Calculated properties

Pb2HgCrO6 in #2 / r2SCAN+rVV10 / elastic constant (C44): 2.9 GPa / elastic constant (C55): 19.7 GPa / elastic constant (C66): 12.9 GPa / elastic constant (C14): -1.2 GPa / elastic constant (C15): 3.7 GPa / elastic constant (C16): -13.7 GPa